With SevenNet-l3i5 (machine-learned potential), we obtain for CsNaHgF6 (P312) a volume of 21.8 A^3/atom.

With GGA-PBEsol, we obtain for the (010) face of Y2Rh2In (Immm) (film thickness 8.7 Å) a work function φ of 3.81 eV.

With GGA-PBEsol, we obtain for Y4In2O9 (Cm) a CBM effective mass of 0.35 m_0.

With HSEsol, we obtain for a neutral F monovacancy (site 2 of 2) in post-perovskite sodium nickel trifluoride (supercell size: 30 atoms) (remark: not the ground state) a calculated largest energy gap near the Fermi level of 2.288 eV, a calculated gap between the highest occupied and lowest unoccupied levels of 2.288 eV, a net spin magnetic moment per cell of 11 μ_B and a maximum site-projected spin moment of 1.781 μ_B.

Calculations on BaSrGeO4 (P21/m) with HSE yield a lattice parameter a of 5.868 Å, a lattice constant b of 6.000 Å and a unit-cell parameter c of 7.209 Å.

Calculations on the (110) face of Au2Al (Fm-3m) (film thickness 17.0 Å) with GGA-PBEsol yield a density of states N(E) averaged over approximately EF ± 0.2 eV of 0.356 states/eV per atom.

Calculations on BaAgCuSeS (C2/m) with HSE yield a volume of 23.5 A^3/atom.

With HSE, we obtain for P substituting for O (site 3 of 5) in BaTiO3 (C2221) (1 in 18) (remark: doubtful: it includes the strain energy of another functional's geometry) a substitution energy of 6.93 eV.

With HSE, we obtain for the (010) surface of Au4CuGa (Cmmm) (16.3 Å film) a work function φ of 4.79 eV.

With vdW-DF3-opt2, we obtain for Y3IrAg2 (P-3m1) a density of states N(E) averaged over approximately EF ± 0.2 eV of 0.689 states/eV per atom.

With r²SCAN, we obtain for the (001) face of Ca4In2O (I41/amd) (film thickness 6.8 Å) a mean nearest-neighbor separation of 2.686 Å, a distance between the top and bottom atomic planes of the slab of 4.870 Å and a smallest interatomic separation of 2.435 Å.

With LDA, we obtain for Cd replacing Ag in Ba2AgZn3 (Fmmm) (1 of 4 replaced) (remark: doubtful: it includes the strain energy of another functional's geometry) a substitution energy of 0.13 eV.

Calculations on Ca replacing Sr in SrPdSb (I41md) (1 of 10 replaced) with HSE yield a substitution energy of 0.21 eV.

Calculations on KAlC2O6 (R-3) with MACE-MPA-0 (machine-learned potential) yield an elastic stiffness coefficient c44 of 18.36 GPa and a Poisson's ratio from the Hill-averaged bulk and shear moduli of 0.259.

Calculations on NbNi4Al5 (P4/mmm) with optB86b-vdW (remark: doubtful: it includes the strain energy of another functional's geometry) yield an enthalpy of formation of -0.60 eV atom⁻¹.

With GGA-PBEsol, we obtain for W substituting for Nb in Ta2NbSi2 (P4/mbm) (1 in 6) a substitution energy of 0.83 eV.

With r²SCAN, we obtain for TiCu2Ga (Fm-3m) a lattice parameter a of 5.963 Å.

With r²SCAN, we obtain for Pt replacing Pd (next to 4 In, 6 Pd and 4 Zn) in Pd3ZnIn2 (P4/mmm) (1 of 12 replaced) a density of states N(E) averaged over approximately EF ± 0.4 eV of 0.352 states/eV per atom.

With rev-vdW-DF2, we obtain for a sheet of MgBi2Te4 (R-3m) (2 layers) a calculated minimum direct energy gap of 0.851 eV.

Calculations on the (001) face of CoNi (Pnma) (film thickness 9.9 Å) with r²SCAN yield a surface formation energy of 2.72 J m-2.

Calculations on the (10-11) face of Sc4HfAl2 (R-3m) (film thickness 8.2 Å) with HSE yield a calculated band gap of 0.00 eV.

Calculations on the (100) face of Sc2Ti2Ge2N (I4/mmm) (film thickness 8.0 Å) with GGA-PBEsol yield a work function φ of 3.50 eV.

Calculations on LiRuO3 (Pnma) with LDA (remark: doubtful: it includes the strain energy of another functional's geometry) yield an enthalpy of formation of -1.72 eV atom⁻¹.

Calculations on O substituting for N in Ba2IrGaN (P4/mmm) (25% O) with r²SCAN yield a mean dopant-site bond length (CN = 2) of 1.981 Å.

With HISS, we obtain for the (110) surface of MgRuCoSi (F-43m) (6.2 Å film) a density of states N(E) averaged over approximately EF ± 0.2 eV of 0.310 states/eV per atom.

With r²SCAN, we obtain for TaW2Mo (P4/mmm) a lattice parameter a of 3.188 Å and a unit-cell parameter c of 6.402 Å.

Calculations on a neutral Ta monovacancy (site 2 of 2) in Ta3PbS6 (P63/mcm) (relative to the pure elements, supercell of 40 atoms) with PET-OMat-S (machine-learned potential) yield a defect formation enthalpy ΔHf of 4.06 eV.

Calculations on the (110) face of YbGa (Pm-3m) (film thickness 12.4 Å) with HSE (remark: 4f levels left out) yield a calculated band gap of 0.00 eV.

Calculations on D019 Ti3Sn (P63/mmc) with GGA-PBEsol yield a density of states N(E) averaged over approximately EF ± 0.4 eV of 1.206 states/eV per atom.

Calculations on a 2D sheet of HfTi2Te6 with r2SCAN+D3(BJ) yield a work function φ of 4.98 eV.

With vdW-DF-cx, we obtain for the (010) face of indium monobismuthide (Pmmn) (film thickness 14.1 Å) (remark: doubtful) a density of states N(E) averaged over approximately EF ± 0.2 eV of 0.555 states/eV per atom.

Calculations on Ti2PbN (R-3m) with r2SCAN+rVV10 yield a volume of 15.1 A^3/atom.